Computed values

free-standing (100) slab of monoclinic (P21/c) ZrO2 with 6 cation layers, with 1 × (O replaced by 2 Cl) on each face per 28 Å² cell / LDA on r2SCAN+rVV10 geometries (remark: not checked against measurements) / surface energy (mean of both faces, relative to the crystal and free HCl and H2O at 0 K) 0.9 J/m2 / energy relative to the bulk monoclinic (P21/c) phase and free HCl and H2O at 0 K 247.3 meV per cation / energy change from the bare film (per O replaced by 2 Cl, taking up HCl and giving off H2O, negative if favorable) -1.659 eV / magnitude of the difference between its faces' vacuum levels 0.00 eV
free-standing (100) slab of monoclinic (P21/c) Hf0.5Zr0.5O2 with 6 cation layers, Hf and Zr in alternate planes, 2×1 cell, bare / r2SCAN+rVV10 (remark: not checked against measurements) / surface energy (mean of both faces) 2.1 J/m2 / energy relative to the bulk monoclinic (P21/c) phase 589.2 meV per cation / magnitude of the difference between its faces' vacuum levels 0.00 eV
a free-standing (001) film of 3 cation layers cut from monoclinic (P21/c) HfO2, bare / PBEsol on r2SCAN+rVV10 geometries (remark: not checked against measurements; it may have no barrier to the lower form; only metastable) / surface energy (mean of both faces) 1.9 J/m2 / energy relative to the bulk monoclinic (P21/c) phase 1035.2 meV per cation / magnitude of the difference between its faces' vacuum levels 0.25 eV